[PBEsol+D3(BJ)] CdZnO2 [P-4m2], aluminum incorporated on the zinc sublattice (AlZn), substituted fraction x = 1/8 (remark: doubtful: it includes the strain energy of another functional's geometry): substitution energy = -3.72 eV